Computed values

crystal & symmetry & theory & result \\
\hline
CoYbC2 & Amm2, no. 38 & GGA-PBEsol & f-electron excitation energy to the unoccupied bands in the Hubbard-I approximation 5.8 eV \\
HfCuLi2O4 & Imm2, no. 44 & r2SCAN meta-GGA & computed band-gap energy 0.6 eV \\
SOF2 & Pnma, no. 62 & r²SCAN+D4 & mean atomic volume 16 Å3/atom \\
LaPbO2Cl & Cmcm, no. 63 & HSE06 hybrid DFT & computed minimum direct band gap 4.61 eV \\